## Mg2Si2As3P (C2, No. 5), n-type carriers
r²SCAN with spin–orbit coupling results
thermoelectric power at 600 K and a carrier density of 1e+18 cm⁻³: -462 uV/K
thermoelectric power at 600 K and a carrier density of 1e+19 cm⁻³: -270 uV/K
thermoelectric power at 600 K and a carrier density of 1e+20 cm⁻³: -128 uV/K

## BaSb2 (P21/m), electrons
r²SCAN with spin–orbit coupling results
remark: The undoped crystal's own electrons and holes change the coefficient by 10 μV/K or more up to 10²⁰ per cm³ at 300 K, up to 10²⁰ at 600 K and up to 10²¹ at 900 K, and the second set's often at heavier doping and lower temperature too. Those values hang on the overlap, and on giving electrons and holes the same relaxation time. r2SCAN can close a real gap. HSE06 gives these bands no gap
thermoelectric power at 600 K and a carrier density of 1e+18 cm⁻³: -27 uV/K
thermoelectric power at 600 K and a carrier density of 1e+19 cm⁻³: -31 uV/K
thermoelectric power at 600 K and a carrier density of 1e+20 cm⁻³: -65 uV/K
thermoelectric power at 600 K and a carrier density of 1e+21 cm⁻³: -80 uV/K

## magnesium zinc tungsten nitride (Mg2ZnWN4) (I-42m, No. 121), hole-type charge carriers
r²SCAN with spin–orbit coupling results
thermoelectric power at 600 K and a carrier density of 1e+18 cm⁻³: 772 uV/K
thermoelectric power at 600 K and a carrier density of 1e+19 cm⁻³: 573 uV/K
thermoelectric power at 600 K and a carrier density of 1e+20 cm⁻³: 376 uV/K
thermoelectric power at 600 K and a carrier density of 1e+21 cm⁻³: 188 uV/K

## HgCdTeS (R3m), electrons
r²SCAN with spin–orbit coupling results
remark: The undoped crystal's own electrons and holes change the coefficient by 10 μV/K or more up to 10¹⁹ per cm³ at 300 K, up to 10¹⁹ at 600 K and up to 10¹⁹ at 900 K, and the second set's often at heavier doping and lower temperature too. Those values hang on the gap, and on giving electrons and holes the same relaxation time. r2SCAN can close a real gap. HSE06 gives these bands a gap of 0.04 eV
thermoelectric power at 600 K and a carrier density of 1e+18 cm⁻³: -13 uV/K
thermoelectric power at 600 K and a carrier density of 1e+19 cm⁻³: -68 uV/K
thermoelectric power at 600 K and a carrier density of 1e+20 cm⁻³: -59 uV/K

## beta-La2WO6, n-type carriers
r²SCAN with spin–orbit coupling results
remark: The electrons are so heavy that they may hop rather than move in bands, which the calculation assumes
thermoelectric power at 600 K and a carrier density of 1e+18 cm⁻³: -754 uV/K
thermoelectric power at 600 K and a carrier density of 1e+19 cm⁻³: -555 uV/K
thermoelectric power at 600 K and a carrier density of 1e+20 cm⁻³: -357 uV/K
thermoelectric power at 600 K and a carrier density of 1e+21 cm⁻³: -155 uV/K

## lithium uranium molybdenum oxide (Li2UMo2O10) (P-1, No. 2), n-type carriers
HSE06 with spin–orbit coupling results
remark: The electrons are so heavy that they may hop rather than move in bands, which the calculation assumes
thermoelectric power at 600 K and a carrier density of 1e+18 cm⁻³: -771 uV/K
thermoelectric power at 600 K and a carrier density of 1e+19 cm⁻³: -573 uV/K
thermoelectric power at 600 K and a carrier density of 1e+20 cm⁻³: -374 uV/K
thermoelectric power at 600 K and a carrier density of 1e+21 cm⁻³: -168 uV/K

## AuOF (R-3), electrons
r²SCAN with spin–orbit coupling results
thermoelectric power at 600 K and a carrier density of 1e+18 cm⁻³: -705 uV/K
thermoelectric power at 600 K and a carrier density of 1e+19 cm⁻³: -507 uV/K
thermoelectric power at 600 K and a carrier density of 1e+20 cm⁻³: -309 uV/K
thermoelectric power at 600 K and a carrier density of 1e+21 cm⁻³: -114 uV/K

## barium silver titanium fluoride (BaAg2TiF8) (P2/m, No. 10), n-type carriers
HSE06 with spin–orbit coupling results
remark: The electrons are so heavy that they may hop rather than move in bands, which the calculation assumes
thermoelectric power at 600 K and a carrier density of 1e+18 cm⁻³: -799 uV/K
thermoelectric power at 600 K and a carrier density of 1e+19 cm⁻³: -600 uV/K
thermoelectric power at 600 K and a carrier density of 1e+20 cm⁻³: -402 uV/K
thermoelectric power at 600 K and a carrier density of 1e+21 cm⁻³: -208 uV/K